DFT results

## UCu5 (F-43m)
HSE06 hybrid DFT results
cell volume per atom: 14 Å³/atom